When AgNi(SO4)2 in C2/m is calculated with r2SCAN+U shifted to the HSE06 gap, the computed onset above band gap is 0.19 eV, the onset of direct absorption at 10 per μm is 1.82 eV, the direct absorption at 589 nm is 19 per μm and the efficiency of an ideal solar cell 0.5 μm thick by direct absorption is 26.8 %.